DFT results

Crystal; Symmetry; Case; Method; Result
AuGaO2; R-3m; -; DFT-HSE06; "calculated least direct gap 2.98 eV; calculated band gap with spin-orbit coupling 0.95 eV"
MgSi2P2Cl2; R-3m; temperature: 300; Boltzmann equation in r²SCAN+rVV10; "mean lattice thermal conductivity at 300 K by the Boltzmann equation in r2SCAN 29.10 W/(m K); mean width of the phonons, as a share of their frequency, in r2SCAN with dispersion forces at 300 K 1.1 %; share of the lattice thermal conductivity that is tunnelling between modes at 300 K by the Boltzmann equation in r2SCAN 1.00 %"
RuO(OH); Pmn21; double counting: following, bands: r2scan, kelvin: 600; r²SCAN+DMFT at 600 K; "resistivity's change with a tenth of the assumed scattering rate 40 %; paramagnet's electronic thermal conductivity at 600 K by DMFT 4.5 W/(m K)"
Ag6Cd3Sb4Se9S3; R3; -; DFT-HSE06; "calculated least direct gap 1.53 eV; calculated band gap with spin-orbit coupling 1.46 eV"
LaCoBN; P4/nmm; -; DFT-r2SCAN; net magnetic moment 0.0 μB/atom
Th3N4; I-43d; (110) facet; DFT-r2SCAN; surface energy 1.4 J/m2
TiPtSi; F-43m; -; r²SCAN+rVV10; net magnetic moment 0.0 μB/atom
SrGe(BO3)2; R-3; -; DFT-HSE06; calculated least direct gap 6.81 eV
ordered Mg0.5Cd0.5Te0.5Se0.5; R3m; -; r²SCAN+rVV10; bulk modulus 45 GPa
Sr2ReC2; Pnma; -; DFT-PBEsol; volume 20 Å³/atom
CaLaTiWO6; Pc; -; r²SCAN+U; "shear modulus 79 GPa; Young's modulus 208 GPa"
Cu3CrS3; R-3; -; DFT-HSE06; calculated least direct gap 1.23 eV